Relaxed structures from a DFT study of the step Et* → CH2=CH2* + H* (earlier: Et is adsorbed alone) on bare Ru(0001)

They can include metastable forms, forms that only their symmetry keeps from distorting, and reference structures, such as a clean host or a free molecule. Many lattices were held, and may come from another functional. Learned potentials proposed many of the starting structures, and made any amorphous part.

A slab (2 C, 5 H and 64 Ru atoms), relaxed in r2SCAN+rVV10 with the first 32 atoms held:
71
Lattice="10.788 0 0 -5.394 9.3427 0 0 0 20" pbc="T T F"
Ru 0 1.557 4.75
Ru 2.697 1.557 4.75
Ru 5.394 1.557 4.75
Ru 8.091 1.557 4.75
Ru -1.348 3.893 4.75
Ru 1.348 3.893 4.75
Ru 4.045 3.893 4.75
Ru 6.743 3.893 4.75
Ru -2.697 6.228 4.75
Ru 0 6.228 4.75
Ru 2.697 6.228 4.75
Ru 5.394 6.228 4.75
Ru -4.045 8.564 4.75
Ru -1.348 8.564 4.75
Ru 1.348 8.564 4.75
Ru 4.045 8.564 4.75
Ru 1.348 0.779 6.876
Ru 4.045 0.779 6.876
Ru 6.743 0.779 6.876
Ru 9.44 0.779 6.876
Ru 0 3.114 6.876
Ru 2.697 3.114 6.876
Ru 5.394 3.114 6.876
Ru 8.091 3.114 6.876
Ru -1.348 5.45 6.876
Ru 1.348 5.45 6.876
Ru 4.045 5.45 6.876
Ru 6.743 5.45 6.876
Ru -2.697 7.786 6.876
Ru 0 7.786 6.876
Ru 2.697 7.786 6.876
Ru 5.394 7.786 6.876
Ru 2.709 1.541 9.008
Ru 8.104 1.55 8.997
Ru 0.014 1.552 9
Ru 5.402 1.555 9.001
Ru -1.333 3.89 9
Ru 1.352 3.895 9.001
Ru 4.065 3.881 8.988
Ru 6.749 3.888 9.001
Ru -2.687 6.219 9.005
Ru 0.004 6.227 8.974
Ru 2.697 6.225 9.001
Ru 5.414 6.226 9.008
Ru -4.04 8.561 9.005
Ru -1.335 8.561 9.005
Ru 1.358 8.552 9
Ru 4.056 8.554 8.999
Ru 6.748 0.777 11.048
Ru 9.447 0.775 11.05
Ru -0.027 3.093 11.048
Ru 5.438 3.089 11.045
Ru 8.096 3.11 11.048
Ru -1.339 5.445 11.045
Ru 0.009 7.78 11.045
Ru 2.702 7.819 11.048
Ru 5.41 7.794 11.05
Ru 1.349 0.761 11.05
Ru 4.066 0.753 11.051
Ru 2.691 3.112 11.068
Ru 1.413 5.413 11.1
Ru 6.775 5.446 11.051
Ru 4.045 5.457 11.067
Ru -2.691 7.782 11.051
C 2.598 4.727 12.8
H 2.77 3.601 12.967
H 3.658 5.144 12.968
H 0.809 4.734 14.038
C 1.806 5.181 14.035
H 1.688 6.267 14.04
H 2.321 4.885 14.957

A slab (2 C, 5 H and 64 Ru atoms), relaxed in rev-vdW-DF2 with the first 32 atoms held:
71
Lattice="10.788 0 0 -5.394 9.3427 0 0 0 20" pbc="T T F"
Ru 0 1.557 4.75
Ru 2.697 1.557 4.75
Ru 5.394 1.557 4.75
Ru 8.091 1.557 4.75
Ru -1.348 3.893 4.75
Ru 1.348 3.893 4.75
Ru 4.045 3.893 4.75
Ru 6.743 3.893 4.75
Ru -2.697 6.228 4.75
Ru 0 6.228 4.75
Ru 2.697 6.228 4.75
Ru 5.394 6.228 4.75
Ru -4.045 8.564 4.75
Ru -1.348 8.564 4.75
Ru 1.348 8.564 4.75
Ru 4.045 8.564 4.75
Ru 1.348 0.779 6.876
Ru 4.045 0.779 6.876
Ru 6.743 0.779 6.876
Ru 9.44 0.779 6.876
Ru 0 3.114 6.876
Ru 2.697 3.114 6.876
Ru 5.394 3.114 6.876
Ru 8.091 3.114 6.876
Ru -1.348 5.45 6.876
Ru 1.348 5.45 6.876
Ru 4.045 5.45 6.876
Ru 6.743 5.45 6.876
Ru -2.697 7.786 6.876
Ru 0 7.786 6.876
Ru 2.697 7.786 6.876
Ru 5.394 7.786 6.876
Ru 2.706 1.544 9.014
Ru 0.012 1.554 9.004
Ru 5.4 1.557 9.006
Ru 8.102 1.551 9.003
Ru -1.335 3.892 9.004
Ru 1.349 3.896 9.006
Ru 4.063 3.883 8.996
Ru 6.746 3.888 9.006
Ru -2.69 6.22 9.011
Ru 0 6.229 8.98
Ru 2.695 6.227 9.006
Ru 5.41 6.227 9.014
Ru -4.042 8.562 9.01
Ru -1.337 8.563 9.011
Ru 1.357 8.553 9.005
Ru 4.054 8.555 9.004
Ru 1.348 0.764 11.067
Ru 4.062 0.756 11.066
Ru 6.747 0.777 11.065
Ru 9.445 0.776 11.065
Ru -0.027 3.095 11.064
Ru 2.689 3.111 11.083
Ru 5.435 3.091 11.062
Ru 8.095 3.111 11.065
Ru -1.339 5.446 11.062
Ru 1.406 5.416 11.111
Ru 6.771 5.447 11.066
Ru 4.044 5.459 11.083
Ru -2.693 7.783 11.068
Ru 0.008 7.78 11.062
Ru 2.701 7.819 11.064
Ru 5.406 7.794 11.067
C 2.591 4.731 12.816
H 2.764 3.596 12.987
H 3.66 5.151 12.988
H 0.795 4.735 14.066
C 1.8 5.185 14.059
H 1.682 6.28 14.067
H 2.323 4.884 14.985

A slab (2 C, 5 H and 64 Ru atoms), relaxed in PBEsol with the first 32 atoms held:
71
Lattice="10.788 0 0 -5.394 9.3427 0 0 0 20" pbc="T T F"
Ru 0 1.557 4.75
Ru 2.697 1.557 4.75
Ru 5.394 1.557 4.75
Ru 8.091 1.557 4.75
Ru -1.348 3.893 4.75
Ru 1.348 3.893 4.75
Ru 4.045 3.893 4.75
Ru 6.743 3.893 4.75
Ru -2.697 6.228 4.75
Ru 0 6.228 4.75
Ru 2.697 6.228 4.75
Ru 5.394 6.228 4.75
Ru -4.045 8.564 4.75
Ru -1.348 8.564 4.75
Ru 1.348 8.564 4.75
Ru 4.045 8.564 4.75
Ru 1.348 0.779 6.876
Ru 4.045 0.779 6.876
Ru 6.743 0.779 6.876
Ru 9.44 0.779 6.876
Ru 0 3.114 6.876
Ru 2.697 3.114 6.876
Ru 5.394 3.114 6.876
Ru 8.091 3.114 6.876
Ru -1.348 5.45 6.876
Ru 1.348 5.45 6.876
Ru 4.045 5.45 6.876
Ru 6.743 5.45 6.876
Ru -2.697 7.786 6.876
Ru 0 7.786 6.876
Ru 2.697 7.786 6.876
Ru 5.394 7.786 6.876
Ru 2.707 1.542 8.988
Ru 0.014 1.553 8.981
Ru 5.4 1.556 8.983
Ru 8.102 1.551 8.978
Ru -1.333 3.891 8.981
Ru 1.349 3.894 8.979
Ru 4.066 3.881 8.97
Ru 6.747 3.889 8.983
Ru -2.689 6.219 8.987
Ru 0.001 6.228 8.958
Ru 2.697 6.227 8.979
Ru 5.412 6.228 8.988
Ru -4.041 8.562 8.986
Ru -1.336 8.562 8.987
Ru 1.358 8.552 8.981
Ru 4.056 8.554 8.98
Ru 1.346 0.762 11.016
Ru 4.063 0.754 11.016
Ru 6.747 0.776 11.013
Ru 9.445 0.775 11.013
Ru -0.028 3.092 11.014
Ru 2.692 3.119 11.038
Ru 5.44 3.088 11.012
Ru 8.095 3.112 11.013
Ru -1.344 5.446 11.011
Ru 6.772 5.447 11.016
Ru 4.039 5.452 11.038
Ru -2.691 7.782 11.016
Ru 0.006 7.784 11.011
Ru 2.702 7.821 11.014
Ru 5.407 7.796 11.015
Ru 1.412 5.413 11.059
C 2.619 4.716 12.703
H 2.804 3.561 12.874
H 3.712 5.134 12.874
H 0.879 4.693 14.014
C 1.885 5.14 13.982
H 1.769 6.235 14.014
H 2.438 4.821 14.886

A slab (2 C, 5 H and 64 Ru atoms), relaxed in r2SCAN+rVV10 with the first 32 atoms held:
71
Lattice="10.788 0 0 -5.394 9.3427 0 0 0 19" pbc="T T F"
Ru 0 1.557 4.75
Ru 2.697 1.557 4.75
Ru 5.394 1.557 4.75
Ru 8.091 1.557 4.75
Ru -1.348 3.893 4.75
Ru 1.348 3.893 4.75
Ru 4.045 3.893 4.75
Ru 6.743 3.893 4.75
Ru -2.697 6.228 4.75
Ru 0 6.228 4.75
Ru 2.697 6.228 4.75
Ru 5.394 6.228 4.75
Ru -4.045 8.564 4.75
Ru -1.348 8.564 4.75
Ru 1.348 8.564 4.75
Ru 4.045 8.564 4.75
Ru 1.348 0.779 6.876
Ru 4.045 0.779 6.876
Ru 6.743 0.779 6.876
Ru 9.44 0.779 6.876
Ru 0 3.114 6.876
Ru 2.697 3.114 6.876
Ru 5.394 3.114 6.876
Ru 8.091 3.114 6.876
Ru -1.348 5.45 6.876
Ru 1.348 5.45 6.876
Ru 4.045 5.45 6.876
Ru 6.743 5.45 6.876
Ru -2.697 7.786 6.876
Ru 0 7.786 6.876
Ru 2.697 7.786 6.876
Ru 5.394 7.786 6.876
Ru 0.005 1.545 9.002
Ru 2.707 1.544 9.005
Ru 8.102 1.55 8.993
Ru 5.401 1.551 8.993
Ru -1.341 3.89 8.996
Ru 1.356 3.896 8.999
Ru 4.055 3.889 8.995
Ru 6.752 3.886 8.999
Ru -2.687 6.223 9.009
Ru 0.011 6.226 8.991
Ru 2.702 6.229 8.989
Ru 5.403 6.224 9.009
Ru 1.358 8.549 8.999
Ru -4.037 8.563 9.007
Ru -1.342 8.563 8.994
Ru 4.055 8.564 8.997
Ru 1.351 0.747 11.047
Ru 4.064 0.757 11.041
Ru 6.744 0.786 11.048
Ru 9.429 0.759 11.043
Ru 5.419 3.106 11.037
Ru 8.074 3.105 11.037
Ru 6.746 5.444 11.045
Ru -1.376 5.456 11.039
Ru 4.082 5.46 11.035
Ru -2.698 7.788 11.047
Ru 5.404 7.788 11.048
Ru -0.032 3.105 11.078
Ru 2.736 3.109 11.074
Ru -0.006 7.808 11.063
Ru 2.714 7.807 11.064
Ru 1.353 5.362 11.207
H 1.35 7.005 12.113
H 0.165 3.259 13.019
H 2.541 3.257 13.017
C 0.629 4.302 12.974
C 2.078 4.301 12.973
H 0.075 4.955 13.646
H 2.635 4.954 13.642

A slab (2 C, 5 H and 64 Ru atoms), relaxed in rev-vdW-DF2 with the first 32 atoms held:
71
Lattice="10.788 0 0 -5.394 9.3427 0 0 0 19" pbc="T T F"
Ru 0 1.557 4.75
Ru 2.697 1.557 4.75
Ru 5.394 1.557 4.75
Ru 8.091 1.557 4.75
Ru -1.348 3.893 4.75
Ru 1.348 3.893 4.75
Ru 4.045 3.893 4.75
Ru 6.743 3.893 4.75
Ru -2.697 6.228 4.75
Ru 0 6.228 4.75
Ru 2.697 6.228 4.75
Ru 5.394 6.228 4.75
Ru -4.045 8.564 4.75
Ru -1.348 8.564 4.75
Ru 1.348 8.564 4.75
Ru 4.045 8.564 4.75
Ru 1.348 0.779 6.876
Ru 4.045 0.779 6.876
Ru 6.743 0.779 6.876
Ru 9.44 0.779 6.876
Ru 0 3.114 6.876
Ru 2.697 3.114 6.876
Ru 5.394 3.114 6.876
Ru 8.091 3.114 6.876
Ru -1.348 5.45 6.876
Ru 1.348 5.45 6.876
Ru 4.045 5.45 6.876
Ru 6.743 5.45 6.876
Ru -2.697 7.786 6.876
Ru 0 7.786 6.876
Ru 2.697 7.786 6.876
Ru 5.394 7.786 6.876
Ru 0.005 1.546 9.006
Ru 2.705 1.546 9.01
Ru 5.4 1.552 8.999
Ru 8.099 1.551 8.999
Ru -1.343 3.892 9.002
Ru 1.354 3.897 9.006
Ru 4.053 3.891 9.002
Ru 6.75 3.887 9.005
Ru -2.688 6.223 9.014
Ru 0.008 6.227 8.998
Ru 2.701 6.229 8.996
Ru 5.401 6.224 9.013
Ru -4.039 8.565 9.013
Ru -1.344 8.565 8.998
Ru 1.356 8.552 9.004
Ru 4.053 8.565 9.002
Ru 1.351 0.752 11.063
Ru 4.062 0.761 11.057
Ru 6.743 0.787 11.065
Ru 9.43 0.763 11.059
Ru -0.032 3.104 11.092
Ru 2.735 3.109 11.089
Ru 5.417 3.107 11.053
Ru 8.075 3.107 11.054
Ru 6.744 5.445 11.061
Ru -1.377 5.458 11.056
Ru 4.081 5.462 11.052
Ru -2.697 7.788 11.063
Ru -0.007 7.807 11.078
Ru 2.713 7.805 11.078
Ru 5.402 7.787 11.063
Ru 1.352 5.368 11.209
H 1.346 7.018 12.148
H 2.548 3.248 13.044
H 0.162 3.25 13.046
C 0.628 4.302 12.989
C 2.082 4.3 12.986
H 0.069 4.965 13.66
H 2.644 4.964 13.654

A slab (2 C, 5 H and 64 Ru atoms), relaxed in PBEsol with the first 32 atoms held:
71
Lattice="10.788 0 0 -5.394 9.3427 0 0 0 19" pbc="T T F"
Ru 0 1.557 4.75
Ru 2.697 1.557 4.75
Ru 5.394 1.557 4.75
Ru 8.091 1.557 4.75
Ru -1.348 3.893 4.75
Ru 1.348 3.893 4.75
Ru 4.045 3.893 4.75
Ru 6.743 3.893 4.75
Ru -2.697 6.228 4.75
Ru 0 6.228 4.75
Ru 2.697 6.228 4.75
Ru 5.394 6.228 4.75
Ru -4.045 8.564 4.75
Ru -1.348 8.564 4.75
Ru 1.348 8.564 4.75
Ru 4.045 8.564 4.75
Ru 1.348 0.779 6.876
Ru 4.045 0.779 6.876
Ru 6.743 0.779 6.876
Ru 9.44 0.779 6.876
Ru 0 3.114 6.876
Ru 2.697 3.114 6.876
Ru 5.394 3.114 6.876
Ru 8.091 3.114 6.876
Ru -1.348 5.45 6.876
Ru 1.348 5.45 6.876
Ru 4.045 5.45 6.876
Ru 6.743 5.45 6.876
Ru -2.697 7.786 6.876
Ru 0 7.786 6.876
Ru 2.697 7.786 6.876
Ru 5.394 7.786 6.876
Ru 0.006 1.545 8.98
Ru 2.705 1.544 8.984
Ru 5.4 1.553 8.974
Ru 8.101 1.551 8.974
Ru -1.342 3.892 8.978
Ru 1.355 3.895 8.976
Ru 4.056 3.89 8.978
Ru 6.751 3.887 8.981
Ru -2.687 6.224 8.989
Ru 0.008 6.226 8.974
Ru 2.702 6.23 8.972
Ru 5.401 6.224 8.988
Ru -4.038 8.564 8.987
Ru -1.343 8.565 8.974
Ru 1.357 8.551 8.978
Ru 4.054 8.565 8.978
Ru 1.352 0.747 11.012
Ru 4.063 0.761 11.006
Ru 6.744 0.788 11.012
Ru 9.43 0.763 11.008
Ru -0.032 3.11 11.047
Ru 2.737 3.114 11.044
Ru 5.42 3.107 11.003
Ru 8.074 3.105 11.003
Ru 6.745 5.447 11.009
Ru -1.376 5.456 11.009
Ru 4.081 5.461 11.005
Ru -2.698 7.789 11.011
Ru -0.005 7.81 11.027
Ru 2.712 7.808 11.027
Ru 5.404 7.787 11.011
Ru 1.354 5.37 11.152
H 1.346 7.014 12.07
H 0.161 3.2 12.932
H 2.545 3.198 12.93
C 0.626 4.274 12.879
C 2.082 4.272 12.877
H 0.067 4.901 13.587
H 2.645 4.9 13.581
